Q: What does DD-RSH-CAM with spin-orbit coupling give for Ba7Cd2Zn4Hf4O21 in I-4m2?
A: The calculated band gap is 5.5 eV.

Q: What does a fit to the RPA's screening (on r2SCAN's bands) give for rhombohedral Ti3AlSi3O12N in R3, No. 146?
A: The inverse range of the screening is 1.43 Å⁻¹.

Task: estimate the DFT-r2SCAN result for orthorhombic SnRuMn in Pnma, No. 62.
Answer: formation energy -0.1 eV per atom

Task: estimate the DFT-r2SCAN result for the (130) surface of Ti4ON4 in I4/m.
Answer: work function 3.3 eV

Task: estimate the r2SCAN with the gap of HSE06, with independent particles result for rhombohedral RhAuO2 in R-3m, No. 166.
Answer: film's extinction coefficient k at 248 nm 1.90 and film's refractive index n at 248 nm 2.91

Task: estimate the DFT-r2SCAN result for delafossite AlAuO2 in R-3m, No. 166.
Answer: magnetic moment 0.0 μB per atom

Q: What does r2SCAN+DMFT at 600 K with a fixed double counting, paramagnetic, with an assumed rate for phonons give for Mn3Sb in Cmcm (double counting: fixed, bands: r2scan, kelvin: 600)?
A: The resistivity at 600 K by DMFT is 247 μΩ cm and the paramagnet's Seebeck coefficient at 600 K by DMFT is -8 μV/K.

Task: estimate the r2SCAN+rVV10 result for rhombohedral Ir15PtBi12Sb5S15 in R3, No. 146.
Answer: formation energy -0.4 eV per atom

Q: What does G0W0 from r2SCAN give for monoclinic NbAlSr4O8 in P21/c, No. 14?
A: The calculated least direct gap by G0W0, before the exciton is 5.52 eV.

Q: What does DFT-HSE06 give for tetragonal NiBe2O3 in P-4m2, No. 115 (temperature: 300)?
A: The lattice thermal conductivity along c at 300 K by the Boltzmann equation in HSE06 is 41.66 W/(m K).

Q: What does r2SCAN+U give for orthorhombic VCrRbO3F3 in Pnma, No. 62 (remark: the magnetic order is undecided)?
A: The largest atomic moment is 2.36 μB, the magnetisation is 0.28 T and the lead of parallel spins over the best other order is 0.0 meV per magnetic atom.

Q: What does DFT-PBEsol give for orthorhombic Zr3B3N in Cmcm, No. 63?
A: The density is 6.60 g/cm³, the energy above competing phases is 38 meV/atom and the states at Fermi level is 0.27 per eV per atom.

Q: What does DFT-r2SCAN give for trigonal ZrSc6Te9 in P-31m, No. 162 (remark: the magnetic order is undecided)?
A: The largest atomic moment is 0.25 μB, the magnetisation is 0.02 T, the size of the spin polarisation at Fermi level is 0.00 % and the lead of parallel spins over the best other order is 3 meV per magnetic atom.

Q: What does DFT-r2SCAN give for tetragonal NbInLaLiN4 in I-4, No. 82?
A: The bulk modulus is 84 GPa.

Task: estimate the DFT-r2SCAN result for trigonal Sc2O2Te(01-11) in P-3m1, No. 164.
Answer: surface energy 0.4 J/m²

Q: What does r2SCANh give for monoclinic Ga2Sr3As4 in C2/c, No. 15?
A: The formation energy is -1.1 eV per atom.

Q: What does DFT-HSE06 give for tetragonal SnTiO3 in I4/m, No. 87?
A: The density-of-states mass of the holes in HSE06 is 0.89 mₑ, the complexity factor of the holes in HSE06 is 1.0, the hole mass in HSE06, in the lightest direction is 0.66 mₑ, the hole mass in HSE06, in the heaviest direction is 2.11 mₑ, the least vertical distance from the holes' band to the next, near its edge, in HSE06 is 1.12 eV and the assured complexity factor of the holes in HSE06 is 1.0.

Q: What does DFT-HSE06 give for trigonal ScCu2KB2S6 in P-3, No. 147?
A: The magnetic moment is 0.0 μB per atom.

Q: What does r2SCAN+rVV10 give for the (10-1) surface of Mo2S3 in P-1?
A: The surface energy is 0.5 J/m².

Q: What does DFT-r2SCAN give for Sc4ZrP5 in Immm?
A: The volume is 19 Å³ per atom.

Task: estimate the DFT-r2SCAN result for NaLiMg2Al(PO4)3 in Iba2.
Answer: electronic permittivity 2.71, lowest optical vibration 38 cm⁻¹ and highest vibration at Γ, with the longitudinal shift 1183 cm⁻¹

Task: estimate the r2SCANh, of the electrons alone, at long wavelengths result for tetragonal indium monoxide in I4/mmm, No. 139.
Answer: birefringence 0.363 and refractive index 2.198

Task: estimate the DFT-r2SCAN result for orthorhombic VTi3B6 in Amm2, No. 38.
Answer: shear modulus 245 GPa and Young's modulus 558 GPa

Task: estimate the r2SCAN+D4 with independent particles and HSE06's gap, at long wavelengths result for GaGeSe in R-3m.
Answer: long-wave birefringence by independent particles 0.039 and long-wave refractive index by independent particles 3.00